With r2SCAN, we obtain for Y4FeRuNi2 in I4/mmm (remark: without LO-TO splitting) a maximum zone-center phonon frequency (no LO-TO splitting) of 218 1/cm.
With r2SCAN, we obtain for In3Al2P4Sb in No. 160 (fixed In3Al2As4Sb cell) (remark: without LO-TO splitting) a maximum zone-center phonon frequency (no LO-TO splitting) of 401 1/cm.
With PBEsol, we obtain for Ta2Co in No. 140 (remark: without LO-TO splitting) a maximum zone-center phonon frequency (no LO-TO splitting) of 333 1/cm.
Calculations on Pd4PtAg4 in No. 139 (under uniaxial strain of +2% in the [001] direction, other dimensions fixed) with EAM (force field) (remark: without LO-TO splitting) yield a maximum zone-center phonon frequency (no LO-TO splitting) of 172 1/cm.